PBE run on CoCrS2Br2, sheet, -1% biaxial strain in its plane finished: net magnetization = 0.5 μB/atom
r2SCAN run on La2ScFeO6 [R-3], at 10 GPa (remark: doubtful: the run may have ended in a false, metastable or unconverged electronic or spin state) finished: volumetric strain = -9.455 %